With HSE06-D3(BJ)//r2SCAN+rVV10, we obtain for the etch step (*CH2)(*O)2SiF + CH3F(g) → (*O)2SiF2 + *CH2(CH3) (CH3F breaking the Si-C back bond; CH2 in place of one of the site's O neighbours) on silanol-terminated alpha-cristobalite SiO2 (101) surface, 4.9 OH nm⁻², all single silanols (simulation cell with a 1.63 nm² cross-section parallel to the surface) (remark: r2SCAN+rVV10 missed its lab check on barriers; the product probably lies well above its usual form) an activation energy of the reverse reaction of 4.11 eV.
With HSE06-D3(BJ)//r2SCAN+rVV10, we obtain for the etch step (*Ge)2(*SiCl)SiCl + Cl(g) → (*Ge)2SiCl2 + *SiCl• (Cl• breaking the Si-Si dimer bond; Ge in place of two of the site's Si neighbours) on Si(100)-(2×1) surface with every surface dimer terminated by one Cl per atom (simulation cell with a 1.18 nm² cross-section parallel to the surface) (remark: this method missed its lab check on barriers; its electronic state is in doubt; other bonds change too; semilocal DFT tends to lower or remove radicals' barriers; the etchant has already bound at the start; the path was followed in a higher electronic state; the saddle covers only part of the step; the saddle may be that of another motion) an activation energy of the reverse reaction of 0.83 eV.